First-principles data

Compound & Space group & Theory & Result \\
\hline
Na$_3$TlF$_6$ & R-3 & r2SCAN + spin-orbit coupling & valence spin splitting 0.00 meV; valence spin splitting coefficient α 0.00 eV Å; conduction spin splitting 0.00 meV; conduction spin splitting coefficient α 0.00 eV Å \\
Ba$_3$Pt$_2$Sb$_3$ & Cmcm & r2SCAN+rVV10 & states at Fermi level with spin-orbit coupling 0.25 per eV per atom \\
C$_{34}$H$_{28}$O$_{16}$ & P-1 & r2SCAN+rVV10 & mean Bader charge (C) 0.50 e; mean Bader charge (H) 0.07 e; mean Bader charge (O) -1.18 e \\
NaBa$_3$FeO$_6$ & R-3c & r2SCAN+U & Neel temperature 13 K; mean field temperature 17 K; Curie Weiss temperature -2.9 K; magnon bandwidth 4.2 meV; fastest magnon speed 1.5 km/s; slowest magnon speed 1.1 km/s \\